DFT results

Task: estimate the r²SCAN result for interstitial F in monoclinic HfO2 (P21/c) (net spin 1 μB at charge 0 and 0 μB at charge -1, in a metastable form at charge 0) (remark: such energies were too low in their lab check).
Answer: vertical optical emission energy, conduction band to defect, charge 0 before capture 2.51 eV

Q: What does HSE give for the S_F defect in alpha-aluminium trifluoride (remark: the host's gap may be too narrow; not checked against measurements)?
A: The (0/1+) donor level above the valence band is 3.90 eV, the (0/1+) donor level below the conduction band is 6.63 eV, the (1−/0) acceptor level above the valence band is 6.40 eV and the (1−/0) acceptor level below the conduction band is 4.14 eV.

Task: estimate the ωB97M-V/SMD//B3LYP-D4 result for the Si(OH)₃-NH₂ + NH₄⁺/HF₂⁻ reaction in water (Si–N cleavage, silicon nitride cluster model) (associative route in 1 M pre-associated etchant with 3 extra explicit solvent waters) (remark: this method missed its lab check; ωB97M-V's Si-N barriers are far below those from measured etch rates).
Answer: gas-phase electronic component of the free-energy barrier at 25 °C -60.0 kJ mol⁻¹, contribution of implicit solvation to the free energy of activation at 25 °C 6.5 kJ mol⁻¹, ZPE contribution to ΔG‡ at 25 °C 20.8 kJ mol⁻¹, thermal enthalpy contribution to ΔG‡ at 25 °C -3.6 kJ mol⁻¹ and entropy term (-TΔS) of the free energy barrier at 25 °C 56.7 kJ mol⁻¹

Task: estimate the r2SCAN-D4//PBE0-D3(BJ) result for the gas-phase reaction Ti(C5Me5)(OiPr)3 → Ti(C5Me5)(OH)(OiPr)2 + propene (remark: not checked against measurements).
Answer: ΔH‡_298K for a single step 226.8 kJ mol⁻¹

Q: What does HSE give for C on B's site in BN (F-43m) (charge 0, spin 1/2, about C3v symmetry, nucleus: B with 4 N at 1.55 to 1.56 Å, 2.35 Å from the atom with the most spin, mean of 3 alike) (remark: this charge is never the stable one; in a test radical the isotropic part was over 25% off the all-electron value)?
A: The smallest-magnitude ¹¹B A-tensor principal component is 15.8 MHz, the intermediate-magnitude principal value of A(¹¹B) is 17.6 MHz, the largest-magnitude principal value of A(¹¹B) is 20.4 MHz and the core polarisation term of the ¹¹B isotropic HFCC is -0.64 MHz.

Task: estimate the PBEsol + Landauer transport result for the (11-21)[1-100] symmetric tilt grain boundary in hcp Re (remark: the same calculation in r2SCAN missed its lab check).
Answer: resistance–area product (RA) 0.920 fΩ m², average reflection probability R 52.2 % and Landauer G/A 0.5674 ×10¹⁵ S/m²

Q: What does harmonic transition-state theory on rev-vdW-DF2 give for CN* dissociation to C* and N* on the Si/Ti termination of Ti₅Si₃(0001) (remark: this method missed its lab check on barriers; the program warned about an electronic state; a lower minimum than the products' lies just after the saddle)?
A: The 300 °C reverse rate constant per site at unit coverages, log10(k/s⁻¹) is -12.4.

Q: What does rev-vdW-DF2 give for BH₂(a) → BH(a) + H(a) on the Ru(101̄5) facet?
A: The breaking B-H bond distance at the TS is 1.86 angstrom, the magnitude of the TS imaginary frequency with the slab atoms held fixed is 578 1/cm, the transition-state net Bader charge of the adsorbate is -0.34 e and the ZPE correction to E_a,fwd is -0.05 eV.

Task: estimate the HSE06 (relaxed in HSE06) result for N on O's site in amorphous In-Ga oxide (In:Ga = 2:1) (at an O site originally bonded to Ga at 1.85 Å, In at 2.07 Å, In at 2.11 Å, Fermi level at the conduction band minimum, against ½N2 and ½O2) (remark: a learned potential made the glass; not checked against measurements, and a related check on crystals missed; one site in one model; may include the glass's own relaxation).
Answer: E^f (q = +1) 5.96 eV, E^f (q = 0) 4.73 eV and E^f (q = -1) 4.14 eV

Q: What does HSE06 on r2SCAN geometries give for a Ga atom (bonded to 5 O; 3.74 Å from the defect) at an O vacancy holding one H (charge -1; as H on metal; the missing O was bonded to 3 In and 1 Zn; nearest metals In at 2.2 Å, In at 2.2 Å, Zn at 2.3 Å, In at 2.3 Å and Ga at 3.2 Å) in amorphous oxide with a metal composition of In:Ga:Zn = 4:2:3 (remark: such values missed their lab check; a learned potential made the glass; it may ionize in a larger cell; metals trap two of the electrons, and in HSE06 such forms are almost never as stable as charge +1)?
A: The ⁷¹Ga NMR quadrupolar coupling parameter C_Q is -8.3 MHz.

Q: What does ωB97M-V/C-PCM//B3LYP-D4 give for the aqueous cleavage of the Si-N bond of Si(OH)-NH at a corner of the cage Si4(NH)6, whose other corners bear H (a cluster model of silicon nitride) by acid hydrolysis with H3O⁺ (associative pathway, 3 additional explicit waters, etchant concentration 1 mol/L) (remark: this method missed its lab check; ωB97M-V's Si-N barriers are far below those from measured etch rates)?
A: The Gibbs energy of activation at 25 °C taken as the largest increase from the reactants or any preceding minimum is 24.8 kJ mol⁻¹ and the log10 of the Eyring rate constant per bond (s⁻¹) at 25 °C and 1 M etchant is 8.4.

Task: estimate the r²SCAN result for an O atom (bonded to 3 Ga; 3.70 Å from the defect) at an O vacancy (charge +2; the missing O was bonded to 3 Ga; nearest metals Ga at 2.0 Å, Ga at 2.1 Å, Ga at 2.2 Å, Ga at 2.9 Å and Ga at 3.5 Å) in amorphous oxide with a metal composition of In:Ga:Zn = 1:4:1 (remark: not checked against measurements; a learned potential made the glass; includes a lasting rearrangement of the glass; without the cell's charged background, about 0.2 eV higher per unit of positive charge; with the core hole its sign may differ).
Answer: ΔE_B(O 1s, initial state) with respect to the pristine-film O average 0.13 eV and initial-state O 1s core-level binding energy shift relative to the same atom in the defect-free structure -0.08 eV

Q: What does RPBE give for a supported Ag_3 cluster on bare ZrN(100) (lowest-lying isomer found, unreacted with the support) (remark: the same calculation in r2SCAN+rVV10 missed its lab check; the program warned about an electronic state)?
A: The adatom detachment energy (one atom, final state an isolated adatom) is 0.06 eV.

Q: What does ωB97M-V with measured sublimation enthalpies and rev-vdW-DF2's formation energy of the solid give for the reaction 8 AlH3(N(CH3)3)(g) + TaI5(g) → Al3Ta(s) + 5 AlH2I(g) + 8 N(CH3)3(g) + 7 H2(g) (remark: this method missed its lab check)?
A: The 298 K reaction enthalpy is 1.56 eV.

Q: What does r2SCAN-D4//ωB97X-D3(BJ) give for gaseous C2HF (name: fluoroacetylene)?
A: The adiabatic IE is 10.84 eV.

Task: estimate the rev-vdW-DF2 result for Sn_6 cluster on α-cristobalite SiO₂(101) functionalized with F at 4.9 per nm² (non-reacted adsorption configuration) (remark: the same calculation in r2SCAN+rVV10 missed its lab check; the flat form isn't level).
Answer: energy of the heaped or upright form less the flat-lying form -1.44 eV